With r²SCAN, we obtain for a Zn atom (bonded to 4 O; 2.29 Å from the defect) at an O vacancy holding two H (charge 0; as two H on metals; the missing O was bonded to 4 In; nearest metals In at 2.3 Å, In at 2.6 Å, In at 2.6 Å, In at 2.8 Å and Zn at 3.0 Å) in amorphous In-Zn oxide (In:Zn = 1:2) (remark: not checked against measurements; a learned potential made the glass; with the core hole its sign may differ) an initial-state Zn 1s binding-energy shift (relative to its element's mean in the defect-free film) of 0.52 eV and an initial-state Zn 1s binding-energy shift (relative to the same atom without the defect) of 0.04 eV.

Calculations on an O vacancy in amorphous InGaZnO4 of low density (5.53 g/cm³) (168-atom sample no. 2, Fermi level at the conduction band minimum, against ½O2) with r²SCAN (remark: a learned potential made the glass; not checked against measurements) yield a formation energy at the most stable site (charge +2) of 2.21 eV and a formation energy at the most stable site (charge 0) of 2.84 eV.

With HSE06 ΔSCF on r2SCAN+rVV10 geometries, we obtain for a Si atom (bonded to 4 F, and to N of the surface) of intact adsorbed SiF4 on NH2/NH-terminated a-Si3N4 (4.3 NH2 nm⁻², 4.3 NH nm⁻²) (surface coverage 0.86 nm⁻²) (remark: not checked against measurements; one small patch, and a learned potential made the glass; the surface is metastable, as it has a lower form; at best metastable, as a reacted form is lower) a core-level Si 2p3/2 binding-energy shift (relative to Si bonded to 4 F in gaseous SiF4) of -3.69 eV.

Calculations on BH2OH on the (0001) surface of ruthenium with optB88-vdW//rev-vdW-DF2 (remark: the same calculation in rev-vdW-DF2 missed its lab check) yield an adsorption energy (negative if bound) of -1.92 eV and a formation energy (against BH3(g), H2O(g) and H2(g)) of -3.37 eV.

Calculations on isolated Al adatom on an unsupported 1T-HfS2 monolayer with r2SCAN+rVV10 (remark: a further charge may be stable) yield a most stable charge with Fermi level in mid gap of 1 e.

With harmonic transition-state theory on optB88-vdW//rev-vdW-DF2, we obtain for the reaction TiCpN* + H* → TiN* + CpH* on N/Ti-terminated TiN(100) (remark: the same calculation in rev-vdW-DF2 missed its lab check on barriers; only an estimate, as no saddle converged) a log10 of the forward rate constant in s⁻¹ (200 °C, per site at unit coverages) of -7.5, a log10 of the forward rate constant in s⁻¹ (300 °C, per site at unit coverages) of -3.8, a log10 of the forward rate constant in s⁻¹ (400 °C, per site at unit coverages) of -1.3 and a log10 of the backward rate constant in s⁻¹ (300 °C, per site at unit coverages) of 11.9.

Calculations on clean Si-Co-Si trilayer-terminated CoSi2(111) with adsorbed CH3 (intact molecule, surface coverage 0.91 nm^-2) with r2SCAN+rVV10 yield a deformation energy of the surface of 0.13 eV, a deformation energy of the adsorbate of 0.32 eV, an interaction energy of the deformed adsorbate and surface of -2.84 eV, a nonlocal dispersion term of the adsorption energy of -0.14 eV, a zero-point energy change on adsorption of 0.17 eV and a highest harmonic wavenumber of the adsorbate of 3108 cm-1.

Calculations on the reaction O-[C5H13O2Si]* + Hf(MeCp)2Me(OMe) → O-Hf(MeCp)2(OMe)* + [C5H13O2Si]Me* (Hf(MeCp)2Me(OMe) = methoxo(methyl)bis(methylcyclopentadienyl)hafnium) at a full inhibitor layer of trimethoxy(propyl)silane (bound by Si(nPr)(OMe)3 + H* → SiC5H13O2* + CH4O; 2.5 per nm²), less one molecule per cell, on amorphous HfO2 with 6.7 OH per nm² (1.19 nm² cell) with ωB97M-V//r2SCAN+rVV10 (remark: not checked against measurements; a spectator ligand has slipped on or left its metal; an unconfirmed saddle; one patch of a glass that a learned potential made) yield a transition-state energy (relative to the separated reactants) of 0.82 eV and an activation barrier (from the adsorbed state) of 2.09 eV.

Calculations on a free pair of neutral carbon and bromine atoms (lowest-energy electronic solution found, head-on encounter, energy as ECM) with scalar-relativistic CCSD(T) (remark: not checked against measurements) yield a distance of closest approach (at 1000 eV) of 0.3809 Å and a distance of closest approach (at 3000 eV) of 0.2336 Å.

With PBEsol ΔSCF on r2SCAN+rVV10 geometries, we obtain for a Cl atom (in Cl2OP; bonded to P, and to Cu of the surface) of reacted POCl3 (split into Cl2OP (on Cu) and Cl (on Cu)) on uncovered (111) face of copper (surface coverage 1.14 nm⁻²) (remark: not checked against measurements; other products may be lower) a core-level Cl 2p3/2 binding-energy shift (relative to Cl bonded to P in gaseous POCl3, after adding the adsorbate-free surface's work function) of -3.52 eV.

With r²SCAN, we obtain for Hf0.5Zr0.5O2 in the tetragonal P42/nmc phase with 6.25% aluminum and 6.25% tantalum substitution on the cation sublattice (in-plane lattice fixed to the polar phase's (001) plane at +2% biaxial strain, most stable orientation of this phase, one Hf14Zr14Al2Ta2O64 special quasirandom structure) (remark: the same calculation in r2SCAN+rVV10 missed its lab check; the tetragonal cell is distorted, and is tetragonal only on average) a mean static permittivity (at fixed strain) of 24.5, a static permittivity normal to the film (at fixed strain, with its fourfold axis in the film's plane) of 28.4, a lowest principal static permittivity (at fixed strain) of 17.2, a middle principal static permittivity (at fixed strain) of 25.0 and a highest principal static permittivity (at fixed strain) of 31.4.

With optB88-vdW//rev-vdW-DF2, we obtain for the reaction CH3CHCH* → CH3CCH* + H* on Al/Co-terminated CoAl(110) (remark: not checked against measurements) a reaction energy (each species adsorbed separately) of -0.71 eV.

Calculations on La-P co-doped m-HfO2 (P21/c), 9.38 cat% La and 9.38 cat% P (fully relaxed Hf26La3P3O64 supercell, one special quasi-random structure) with r2SCAN+rVV10 yield an effective coordination number of O of 2.7 and a mean bond length of O of 2.013 Å.

Calculations on wurtzite-structure AlN with 25% of its cation sites occupied by Sc ((0001) thin film, -3% epitaxial strain, one Al36Sc12N48 SQS supercell, lowest unconstrained path found for ferroelectric switching of 48 f.u.) with HSE06 on r2SCAN+rVV10 geometries yield a calculated band gap (at the transition state) of 4.74 eV.

Calculations on the reaction SiH2OC(CH3)(CHC(CH3)(O))* → SiHOC(CH3)(CHC(CH3)(O))* + H* on Sc/Si-terminated ScSi(010) (axes c < a < b) with rev-vdW-DF2 (remark: the program warned about an electronic state; the barrier may be too low, as DFT didn't follow the whole path) yield a Si-H distance in the transition state (breaking bond) of 2.37 Å, a magnitude of the transition state's imaginary frequency (rigid slab) of 215 cm-1, a net Bader charge on the adsorbate in the transition state of -2.27 e and a zero-point correction to the forward barrier of -0.08 eV.

With rev-vdW-DF2, we obtain for the reaction Rh(acac)(CO)2* → Rh(CO)2* + acac* on Rh(111) precovered with 5.1 O per nm² (1.57 nm² cell, acac: acetylacetonate) (remark: the barrier may be too high, as the path starts above the reactants' lowest state) a Rh-O distance in the transition state (breaking bond) of 2.65 Å, a magnitude of the transition state's imaginary frequency (rigid slab) of 54 cm-1, a net Bader charge on the adsorbate in the transition state of -0.25 e and a zero-point correction to the forward barrier of -0.06 eV.

With HSE06 on r2SCAN geometries, we obtain for an H atom (neighbours Zn at 1.61 Å (which has 3 O), Zn at 1.75 Å (4 O); nearest O at 2.53 and 2.53 Å) at an O vacancy holding one H (charge 0; as H on metal; the missing O was bonded to 1 Ga and 2 Zn; nearest metals Zn at 1.4 Å, Zn at 2.0 Å, Ga at 2.6 Å, Ga at 3.2 Å and Zn at 3.5 Å) in amorphous Ga-Zn oxide (Ga:Zn = 1:2) (remark: not checked against measurements; a learned potential made the glass; this form is never the stable one in HSE06) an isotropic ¹H hyperfine coupling of 8.2 MHz, a principal ¹H hyperfine value (smallest in size) of 6.9 MHz, a principal ¹H hyperfine value (middle in size) of 7.4 MHz and a principal ¹H hyperfine value (largest in size) of 10.3 MHz.

With r2SCAN+rVV10, we obtain for the etch step (*C)SiH3 + H(g) → *C• + SiH4(g) (H• breaking the last Si-C back bond, from the Si side; once the site has reacted with 2 H2) on 4H-SiC(0001), with one H on each top Si atom (0.98 nm² cell) (remark: this method missed its lab check on barriers; a lower path may exist; on the hexagonally stacked one of this polytype's two terraces; other bonds change too; semilocal DFT tends to lower or remove radicals' barriers) an activation barrier (from the adsorbed state) of 0.09 eV, a transition-state energy (relative to the separated reactants) of 0.01 eV and an overall barrier (largest rise from any state to a later one, desorption included) of 0.26 eV.

Calculations on antipolar orthorhombic (Pbca) ZrO2 with Ba on 3.12% of the cation sites and compensating vacancies on 1.56% of the O sites (clamped to the polar phase's (111) plane at -1% biaxial strain, in its own lowest orientation, one quasi-random Zr31BaO63 cell) with HSE06 on r2SCAN+rVV10 geometries (remark: not checked against measurements) yield an energy relative to the polar Pca21 film of -14.6 meV per formula unit.

Calculations on the reaction CH3CH(C)NCHCNCCH* → CH3CH(C)NCHCNC* + CH* on Ni(111) with r2SCAN+rVV10//rev-vdW-DF2 (remark: the same calculation in rev-vdW-DF2 missed its lab check; the saddle has no imaginary mode on a rigid slab; the surface itself rearranges) yield an activation barrier from the adsorbed reactant of 0.90 eV.

With ωB97M-V/SMD//B3LYP-D4, we obtain for the second intermediate in the aqueous cleavage of the B-O bond of B(OH)2-OPO(OH)2 (a cluster model of borophosphosilicate glass) by acid hydrolysis with H3O⁺ (3 further explicit waters, etchant at 1 mol/L, associative path; at this point: adduct) a B-O Wiberg bond order (bond to the leaving group) of 0.64, an intrinsic atomic orbital charge on the central B of 0.92 e and an intrinsic atomic orbital charge on the leaving O of -0.87 e.

With ωB97M-V//r2SCAN+rVV10, we obtain for the reaction H* + H* → H2(g) (recombinative desorption) with one atom from each of two neighbouring top atoms that aren't dimerised (SiH-H and SiH-H) on H-covered Ge(001)-2×1, with its top layer of Si (surface cell area 2.56 nm²) (remark: not checked against measurements) a reaction energy (to the separated products) of 0.41 eV, a reaction energy (to the adsorbed products, before desorption) of 0.39 eV and a desorption energy of the gaseous product of 0.02 eV.

Calculations on the dissociation step SiCl3OH(a) → SiCl3(a) + OH(a) on the Si-terminated (10-11) slab of hexagonal MoSi2 with rev-vdW-DF2 (remark: not checked against measurements) yield a reaction energy (each species adsorbed separately) of -0.38 eV.

Calculations on a C atom (in C7H9O2Si; bonded to 3 H and O) of the adsorbed product of the step O-SiPh(OMe)2* + H2O → O-SiPh(OH)(OMe)* + MeOH (earlier: SiPh(OMe)3 binds at O-H and loses OMe as MeOH) on α-cristobalite SiO2(101) with 4.9 single silanols per nm² (coverage 0.61 per nm²) with r2SCAN on r2SCAN+rVV10 geometries (remark: the product may have lower forms) yield a Bader charge of C (ground state) of 0.48 e, a Bader charge of C (with the core hole, counting its charge) of -0.58 e and an adsorbate's gain of Bader electrons with the core hole (which overstates the charge transfer) of 0.07.